Calculated properties

Task: estimate the HSE result for orthorhombic Zr3HfTi2Ge2P (Amm2, #38) (remark: doubtful: it includes the strain energy of another functional's geometry).
Answer: Zr3Ti3Ge2P–Zr3Hf3Ge2P mixing energy (P-62m endmembers as reference) 10.30 meV per atom